[r2SCAN+D4] CaF2 [Pnma]: energy relative to the fluorite phase = 31.61 meV per atom
[LAK] cubic barium difluoride, initial space group C2/m (remark: doubtful: it includes the strain energy of another functional's geometry): energy relative to the fluorite phase = 0.02 meV per atom